Relaxed structures from a DFT study of Mg on Si's site next to P on C's site in SiC (P63mc); 4H polytype

They can include metastable forms, forms that only their symmetry keeps from distorting, and reference structures, such as a clean host or a free molecule. Many lattices were held, and may come from another functional. Learned potentials proposed many of the starting structures, and made any amorphous part.

A supercell with the defect (47 C, 1 Mg, 1 P and 47 Si atoms, charge +2, net moment 3 μB), relaxed in r2SCAN:
96
Lattice="9.2337 5.3311 0 -9.2337 5.3311 0 0 5.3311 10.0772" pbc="T T T"
Si 1.599 2.657 0.011
Si -6.157 5.332 0.002
Si 3.08 5.33 0
Si 6.117 5.287 0.015
Si -3.094 5.395 0.018
Si 0.018 5.392 0.016
Si -4.615 7.998 0.007
Si -1.537 7.998 0
Si 1.535 7.997 0.007
Si 4.553 7.985 0.017
Si 0.038 10.617 0.014
P -1.538 2.667 1.682
C 1.598 2.666 1.89
C -6.151 5.328 1.888
C 3.075 5.328 1.887
C 6.128 5.281 1.898
C -3.104 5.383 1.899
C 0.028 5.384 1.899
C -4.614 7.995 1.891
C -1.538 8.002 1.893
C 1.538 7.996 1.892
C 4.56 7.996 1.893
C 0.029 10.612 1.897
Si -4.624 4.446 2.528
Si 1.548 4.445 2.526
Si 4.59 4.416 2.53
Si -6.12 7.097 2.527
Si -3.084 7.147 2.536
Si 0.008 7.147 2.536
Si 3.044 7.096 2.527
Si 1.567 9.747 2.53
Si -1.538 9.764 2.535
Si 0.177 1.678 2.558
Si -1.537 4.644 2.563
Si 5.981 7.009 2.559
C 1.544 4.439 4.411
C -1.537 4.463 4.423
C -6.151 7.1 4.411
C -3.074 7.117 4.433
C 0 7.117 4.434
C 3.077 7.1 4.413
C 6.141 7.103 4.416
C -4.621 9.769 4.417
C -1.537 9.772 4.431
C 1.547 9.769 4.417
C 4.616 9.77 4.411
C 0.019 12.434 4.416
Si -3.093 5.334 5.033
Si 0.019 5.334 5.033
Si 3.078 5.33 5.041
Si -7.68 7.999 5.041
Si -4.627 7.994 5.031
Si 1.551 7.995 5.033
Si 4.604 8 5.04
Si 7.697 7.998 5.01
Si -3.084 10.66 5.032
Si 0.009 10.661 5.032
Si 3.08 10.661 5.04
Si -1.537 7.999 5.059
C 0.022 5.315 6.909
C -4.641 7.988 6.911
C 1.566 7.988 6.912
C 4.616 7.996 6.918
C 6.136 10.647 6.909
C -6.155 10.661 6.927
C -3.082 10.685 6.908
C 0.006 10.687 6.908
C 3.08 10.662 6.926
C -1.538 13.327 6.905
C 1.542 13.328 6.92
C -1.537 7.997 7.018
Si -1.539 6.13 7.498
Si -3.156 8.93 7.495
Si 0.082 8.932 7.5
Si 6.153 8.87 7.544
Si -4.627 11.562 7.55
Si -1.538 11.558 7.545
Si 1.55 11.562 7.55
Si 0.004 14.2 7.545
Si 1.545 6.218 7.553
Si -6.171 8.89 7.553
Si 3.094 8.891 7.553
Si 4.611 11.549 7.553
C -1.539 5.915 9.37
Mg -1.538 8.001 9.379
C -6.186 8.893 9.448
C 3.113 8.894 9.445
C 6.15 8.855 9.441
C -3.35 9.045 9.37
C 0.267 9.042 9.371
C -4.636 11.571 9.445
C -1.538 11.552 9.447
C 1.561 11.573 9.445
C 0.007 14.185 9.442
C 1.535 6.222 9.452
C 4.621 11.554 9.452

A supercell with the defect (47 C, 1 Mg, 1 P and 47 Si atoms, charge +2, net moment 3 μB), relaxed in HSE06:
96
Lattice="9.2337 5.3311 0 -9.2337 5.3311 0 0 5.3311 10.0772" pbc="T T T"
Si 1.605 2.654 0.014
Si -6.155 5.331 0.001
Si 3.079 5.33 -0.001
Si 6.112 5.283 0.017
Si -3.095 5.4 0.019
Si 0.019 5.398 0.018
Si -4.614 7.998 0.005
Si -1.537 7.999 0
Si 1.536 7.997 0.005
Si 4.548 7.983 0.018
Si 0.043 10.613 0.016
P -1.537 2.667 1.679
C 1.599 2.666 1.891
C -6.151 5.328 1.888
C 3.075 5.328 1.887
C 6.127 5.28 1.899
C -3.105 5.383 1.9
C 0.028 5.385 1.9
C -4.614 7.995 1.891
C -1.538 8.003 1.893
C 1.538 7.996 1.892
C 4.56 7.996 1.894
C 0.03 10.611 1.899
Si -4.624 4.445 2.528
Si 1.548 4.445 2.527
Si 4.59 4.415 2.53
Si -6.119 7.097 2.527
Si -3.084 7.148 2.536
Si 0.008 7.148 2.537
Si 3.043 7.096 2.528
Si 1.568 9.746 2.53
Si -1.538 9.764 2.535
Si 0.18 1.677 2.559
Si -1.537 4.646 2.564
Si 5.98 7.008 2.56
C 1.544 4.438 4.411
C -1.537 4.462 4.423
C -6.151 7.1 4.412
C -3.074 7.117 4.434
C 0 7.117 4.434
C 3.077 7.1 4.413
C 6.141 7.104 4.416
C -4.621 9.768 4.418
C -1.537 9.772 4.432
C 1.547 9.769 4.418
C 4.616 9.77 4.412
C 0.019 12.434 4.416
Si -3.094 5.334 5.032
Si 0.019 5.333 5.032
Si 3.078 5.329 5.041
Si -7.68 7.999 5.041
Si -4.627 7.994 5.03
Si 1.552 7.995 5.032
Si 4.605 7.999 5.041
Si 7.697 7.998 5.009
Si -3.084 10.661 5.031
Si 0.009 10.661 5.032
Si 3.081 10.661 5.04
Si -1.538 8 5.058
C 0.022 5.315 6.91
C -4.642 7.988 6.911
C 1.566 7.988 6.912
C 4.616 7.996 6.919
C 6.136 10.647 6.909
C -6.156 10.662 6.928
C -3.082 10.686 6.909
C 0.006 10.687 6.908
C 3.079 10.662 6.927
C -1.538 13.327 6.905
C 1.542 13.328 6.92
C -1.537 7.997 7.018
Si -1.538 6.13 7.491
Si -3.157 8.93 7.489
Si 0.081 8.932 7.493
Si 6.153 8.87 7.544
Si -1.538 11.559 7.545
Si 0.004 14.201 7.545
Si 1.545 6.218 7.553
Si -6.171 8.89 7.554
Si 3.094 8.891 7.553
Si 4.611 11.549 7.553
Si -4.627 11.562 7.55
Si 1.55 11.562 7.55
C -1.539 5.908 9.369
Mg -1.538 8.001 9.372
C -6.187 8.893 9.448
C 3.113 8.895 9.445
C 6.15 8.856 9.441
C -3.355 9.048 9.369
C 0.274 9.046 9.37
C -4.636 11.571 9.445
C -1.538 11.553 9.448
C 1.561 11.572 9.445
C 0.007 14.185 9.442
C 1.535 6.223 9.452
C 4.62 11.554 9.452

A supercell with the defect (47 C, 1 Mg, 1 P and 47 Si atoms, charge +2, net moment 3 μB), relaxed in PBEsol:
96
Lattice="9.2337 5.3311 0 -9.2337 5.3311 0 0 5.3311 10.0772" pbc="T T T"
Si 1.588 2.661 0.004
Si -6.157 5.332 0.001
Si 6.124 5.292 0.009
Si -3.089 5.389 0.015
Si 0.017 5.383 0.01
Si -4.614 7.999 0.008
Si -1.536 8 -0.001
Si 1.535 7.997 0.008
Si 4.562 7.987 0.014
Si 0.03 10.624 0.008
P -1.541 2.666 1.687
C 1.598 2.668 1.886
C -6.151 5.327 1.887
C 3.076 5.328 1.886
C 6.129 5.277 1.896
C -3.106 5.383 1.898
C 0.031 5.384 1.897
C -4.614 7.994 1.891
C -1.538 8.001 1.891
C 1.538 7.995 1.892
C 4.56 7.998 1.893
C 0.028 10.609 1.895
Si -4.623 4.445 2.528
Si 1.547 4.445 2.525
Si 4.589 4.415 2.529
Si -6.121 7.097 2.526
Si -3.083 7.148 2.537
Si 0.007 7.147 2.537
Si 3.043 7.095 2.527
Si 1.567 9.747 2.53
Si -1.538 9.763 2.535
Si 0.183 1.674 2.56
Si -1.536 4.65 2.567
Si 5.974 7.003 2.564
C 1.545 4.438 4.41
C -1.537 4.463 4.427
C -6.152 7.1 4.41
C -3.073 7.117 4.432
C -0.001 7.117 4.432
C 3.078 7.1 4.412
C 6.141 7.104 4.42
C -4.62 9.768 4.416
C -1.537 9.771 4.429
C 1.546 9.769 4.417
C 4.615 9.77 4.411
C 0.019 12.435 4.418
Si -3.095 5.336 5.033
Si 0.02 5.336 5.034
Si 3.079 5.329 5.041
Si -7.679 7.999 5.042
Si -4.626 7.993 5.03
Si 1.549 7.995 5.032
Si 4.603 8.001 5.042
Si 7.696 7.999 5.01
Si -3.082 10.658 5.032
Si 0.008 10.659 5.032
Si 3.079 10.661 5.041
Si -1.537 7.999 5.065
C 0.024 5.315 6.909
C -4.642 7.986 6.909
C 1.567 7.986 6.91
C 4.616 7.996 6.919
C 6.134 10.647 6.909
C -6.154 10.661 6.926
C -3.08 10.688 6.907
C 0.005 10.69 6.906
C 3.077 10.661 6.926
C -1.538 13.329 6.904
C 1.542 13.328 6.92
C -1.537 7.998 7.01
Si -1.539 6.13 7.508
Si -3.157 8.93 7.501
Si 0.083 8.934 7.51
Si 6.153 8.872 7.546
Si -1.538 11.56 7.545
Si 0.003 14.202 7.547
Si 1.546 6.218 7.553
Si -6.169 8.89 7.554
Si 3.091 8.89 7.554
Si 4.609 11.548 7.552
Si -4.625 11.56 7.55
Si 1.548 11.561 7.551
C -1.54 5.928 9.372
Mg -1.539 8.002 9.389
C -6.185 8.892 9.448
C 3.116 8.892 9.444
C 6.15 8.853 9.44
C -3.344 9.044 9.37
C 0.256 9.038 9.371
C -4.634 11.57 9.444
C -1.536 11.555 9.445
C 1.563 11.574 9.444
C 0.01 14.184 9.442
C 1.537 6.221 9.45
C 4.62 11.552 9.45
Si 3.08 10.661 10.075

A supercell with the defect (47 C, 1 Mg, 1 P and 47 Si atoms, charge +2, net moment 3 μB), relaxed in RPBE:
96
Lattice="9.2337 5.3311 0 -9.2337 5.3311 0 0 5.3311 10.0772" pbc="T T T"
Si 1.591 2.659 0.006
Si -6.157 5.332 0.001
Si 6.122 5.291 0.011
Si -3.09 5.391 0.016
Si 0.017 5.385 0.012
Si -4.614 7.998 0.008
Si -1.537 7.999 0
Si 1.535 7.997 0.008
Si 4.559 7.986 0.015
Si 0.033 10.622 0.01
P -1.539 2.667 1.686
C 1.598 2.668 1.887
C -6.151 5.328 1.887
C 3.075 5.328 1.886
C 6.129 5.278 1.897
C -3.106 5.382 1.899
C 0.031 5.384 1.897
C -4.614 7.994 1.891
C -1.538 8.001 1.892
C 1.538 7.995 1.892
C 4.56 7.998 1.893
C 0.027 10.61 1.896
Si -4.623 4.446 2.528
Si 1.548 4.445 2.526
Si 4.59 4.416 2.53
Si -6.121 7.097 2.526
Si -3.082 7.147 2.537
Si 0.007 7.147 2.537
Si 3.043 7.095 2.527
Si 1.567 9.747 2.531
Si -1.538 9.763 2.535
Si 0.181 1.676 2.56
Si -1.537 4.648 2.566
Si 5.977 7.005 2.562
C 1.545 4.438 4.41
C -1.537 4.462 4.426
C -6.152 7.1 4.41
C -3.073 7.117 4.432
C -0.001 7.117 4.433
C 3.077 7.1 4.412
C 6.142 7.104 4.419
C -4.62 9.768 4.417
C -1.537 9.771 4.43
C 1.547 9.769 4.417
C 4.615 9.77 4.411
C 0.018 12.435 4.418
Si -3.094 5.336 5.033
Si 0.019 5.335 5.033
Si 3.079 5.329 5.041
Si -7.679 7.999 5.042
Si -4.626 7.994 5.03
Si 1.55 7.995 5.032
Si 4.603 8.001 5.041
Si 7.697 7.999 5.009
Si -3.082 10.659 5.032
Si 0.008 10.66 5.032
Si 3.08 10.661 5.04
Si -1.537 7.999 5.064
C 0.024 5.315 6.909
C -4.642 7.986 6.909
C 1.567 7.986 6.91
C 4.616 7.996 6.919
C 6.134 10.647 6.909
C -6.154 10.661 6.927
C -3.08 10.688 6.908
C 0.005 10.69 6.906
C 3.078 10.661 6.926
C -1.538 13.328 6.904
C 1.542 13.328 6.92
C -1.537 7.998 7.012
Si -1.539 6.13 7.505
Si -3.157 8.93 7.498
Si 0.082 8.933 7.507
Si 6.153 8.872 7.545
Si -4.626 11.56 7.55
Si -1.538 11.56 7.545
Si 0.003 14.202 7.546
Si 1.546 6.217 7.553
Si -6.169 8.89 7.554
Si 3.092 8.89 7.553
Si 4.61 11.548 7.552
Si 1.549 11.561 7.551
C -1.54 5.925 9.372
Mg -1.539 8.002 9.389
C -6.186 8.892 9.447
C 3.115 8.893 9.444
C 6.15 8.854 9.44
C -3.346 9.044 9.37
C 0.259 9.039 9.371
C -4.635 11.57 9.444
C -1.537 11.554 9.445
C 1.563 11.573 9.444
C 0.009 14.184 9.441
C 1.536 6.222 9.45
C 4.621 11.553 9.45
Si 3.08 10.661 10.075
